## one In adatom at the A step of Hf(0001), the step with a square microfacet
transition-state theory on RPBE with PBEsol's prefactor results
remark: the same calculation in r2SCAN+rVV10 missed its lab check on barriers; the slab's magnetism may be an artefact
terrace hopping rate per path at 25 °C: 2.1e+10 s⁻¹
terrace hopping rate per path at 100 °C: 5.4e+10 s⁻¹